{"formula": "O2Pa2SSe2", "sg": "R-3m", "xc": "r2SCAN+rVV10", "energy separation ΔE to the next valence band [eV]": 0.00}
{"formula": "C16H24Br4N2Zn", "sg": "P1", "xc": "r2SCAN+rVV10", "energy separation ΔE to the next valence band [eV]": 0.01}
{"formula": "YCoTeO6", "sg": "P-31c", "xc": "r2SCAN+U", "energy separation ΔE to the next valence band [eV]": 0.00}
{"formula": "Na3P3O6N3H3·H2O", "sg": "C2", "xc": "r²SCAN", "energy separation ΔE to the next valence band [eV]": 0.05}
{"formula": "F2NpO3", "sg": "C2/m", "xc": "r2SCAN+rVV10", "energy separation ΔE to the next valence band [eV]": 0.00}
{"formula": "RaHf(AsO4)2", "sg": "C2/m", "xc": "r²SCAN", "energy separation ΔE to the next valence band [eV]": 0.01}
{"formula": "O7SbScY2", "sg": "Imma", "xc": "r²SCAN", "energy separation ΔE to the next valence band [eV]": 0.40}
{"formula": "AuSe3SnY", "sg": "Pnma", "xc": "r2SCAN+rVV10", "energy separation ΔE to the next valence band [eV]": 0.14}
{"formula": "Nd(SO4)(OH)", "sg": "P21/c", "xc": "r²SCAN", "energy separation ΔE to the next valence band [eV]": 0.00}
{"formula": "BCsNa2O3", "sg": "Pmmn", "xc": "r²SCAN", "energy separation ΔE to the next valence band [eV]": 0.00}
{"formula": "Sr5V3O12Cl", "sg": "P63/m", "xc": "r²SCAN", "energy separation ΔE to the next valence band [eV]": 0.00}
{"formula": "S4SnSr2", "sg": "Ama2", "xc": "r2SCAN+rVV10", "energy separation ΔE to the next valence band [eV]": 0.00}
{"formula": "C2H7BF4N4O", "sg": "P21/c", "xc": "r2SCAN+rVV10", "energy separation ΔE to the next valence band [eV]": 0.00}
{"formula": "C7H8O2", "sg": "P21/c", "xc": "r2SCAN+rVV10", "energy separation ΔE to the next valence band [eV]": 0.00}
{"formula": "Na5NbO5", "sg": "C2/c", "xc": "r²SCAN", "energy separation ΔE to the next valence band [eV]": 0.00}
{"formula": "Bi3InTe6", "sg": "Cmc21", "xc": "r2SCAN+rVV10", "energy separation ΔE to the next valence band [eV]": 0.01}
{"formula": "As3Ba2Pa", "sg": "C2/m", "xc": "r2SCAN+rVV10", "energy separation ΔE to the next valence band [eV]": 0.05}
{"formula": "AsCl6CsMg", "sg": "P312", "xc": "r2SCAN+rVV10", "energy separation ΔE to the next valence band [eV]": 0.89}
{"formula": "Lu3NbO7", "sg": "P-1", "xc": "r²SCAN", "energy separation ΔE to the next valence band [eV]": 0.06}
{"formula": "TlAg2ScF6", "sg": "R-3", "xc": "r²SCAN", "energy separation ΔE to the next valence band [eV]": 0.00}
{"formula": "C14H16F3NO2", "sg": "P-1", "xc": "r2SCAN+rVV10", "energy separation ΔE to the next valence band [eV]": 0.01}
{"formula": "F6H3OP", "sg": "P-1", "xc": "r2SCAN+rVV10", "energy separation ΔE to the next valence band [eV]": 0.02}
{"formula": "AgCu2Se4V", "sg": "P-42m", "xc": "r²SCAN", "energy separation ΔE to the next valence band [eV]": 0.00}
{"formula": "C4H3BrO4", "sg": "P-1", "xc": "r2SCAN+rVV10", "energy separation ΔE to the next valence band [eV]": 0.01}